DFT results

Q: What does r²SCAN give for tetragonal NpRh2Ge2 (neptunium rhodium germanide) (I4/mmm)?
A: The density of states within about 0.4 eV of the Fermi level is 0.621 states/eV per atom, the spin polarisation near the Fermi level is 31.64 % and the largest spin moment on one atom is 3.862 μB.

Q: What does r2SCAN+D4 give for hexagonal CsBrCl2 (P6_3/mmc) (remark: doubtful: it includes the strain energy of another functional's geometry)?
A: The energy of formation is -1.28 eV per atom.